* As2 Cr1 O7 in C2: r2SCAN (remark: the magnetic order is undecided) net moment 0.2 μB/atom
* YPt3B in P-6m2: r2SCAN energy of formation -0.9 eV/atom
* GeTe2 in P42/nmc: r2SCAN+rVV10 bulk modulus 30 GPa
* Hg1 Se1 U1 in I4/mmm: PBE volume 24 Å³/atom
* CsAlTeS in Cc: HSEsol theoretical band gap 3.7 eV
* bromine monochloride in Cmcm: r2SCAN+rVV10 density 3.41 g/cm³, energy above competing phases -10 meV/atom, cohesive energy 1.53 eV/atom
* NbSBr in Imm2: r2SCAN+rVV10 density 5.07 g/cm³, energy above competing phases 18 meV/atom, cohesive energy 5.03 eV/atom
* CaLu2HfO6 in Pc: r2SCAN volume 13 Å³/atom
* H6 Mg1 Ti2 in Immm: r2SCAN density 3.08 g/cm³, energy above competing phases 32 meV/atom, cohesive energy 3.21 eV/atom, states at Fermi level 0.21 per eV per atom
* F1 Li1 Nb2 O6 Sr1 in I-4m2: r2SCAN density 4.41 g/cm³, energy above competing phases 41 meV/atom, cohesive energy 6.20 eV/atom
* Li1 Pb6 Rh1 in R-3: r2SCAN theoretical band gap 0.0 eV
* Cr1 Li1 O5 V3 in P21/m: r2SCAN+U theoretical band gap 0.8 eV
* lithium chromate(V) in I-42m: r2SCAN+U volume 10 Å³/atom
* Lu1 Tl3 Zr4 in I4/mcm: r2SCAN energy of formation -0.2 eV/atom
* As1 Ca2 Cl5 Mn2 in P-4m2: r2SCAN+U+rVV10 net moment 0.0 μB/atom
* Fe1 Ga1 U1 in P-62m: r2SCAN theoretical band gap 0.0 eV
* SnSiN2 in Ima2: r2SCAN energy of formation -0.5 eV/atom
* B2 Be2 Os1 in Pa-3: PBE volume 9 Å³/atom
* Cl6 Lu1 Y1 in P312: r2SCAN0 theoretical least direct gap 7.57 eV, density 3.12 g/cm³
* Ce1 Fe2 La1 O6 in Pmc21: r2SCAN+U volume 12 Å³/atom
* Au3SBr in R3m: HSE06 theoretical least direct gap 2.91 eV
* Fe1 O6 Tl3 in Ia-3: r2SCAN theoretical least direct gap 0.25 eV
* Bi1 Cl1 Hg3 Se4 in P63mc: HSE06 theoretical least direct gap 2.11 eV
* V8O9 in P-1: r2SCAN+U volume 10 Å³/atom
* Ge1 K1 Zn1 in P63/mmc: r2SCAN net moment 0.1 μB/atom
* In1 Ir3 Np2 in P63/mmc: r2SCAN density 16.77 g/cm³, energy above competing phases 20 meV/atom, cohesive energy 6.05 eV/atom, states at Fermi level 0.63 per eV per atom
* Sc4H7 in P-43m: r2SCAN energy of formation -0.7 eV/atom
* B14 Be3 in P1: r2SCANh volume 7 Å³/atom
* Fe9 N8 in R3m: r2SCAN largest atomic moment 3.18 μB, magnetisation 0.13 T
* Li2 Mn1 O2 in I212121: r2SCAN theoretical least direct gap 2.52 eV
* Al1 Ba2 Cd3 in R-3m: r2SCAN+rVV10 density 6.20 g/cm³, energy above competing phases 70 meV/atom, cohesive energy 2.32 eV/atom, states at Fermi level 0.75 per eV per atom
* Li4 S4 Ti1 in I41/amd, spin polarisation off: r2SCAN+rVV10 volume 19 Å³/atom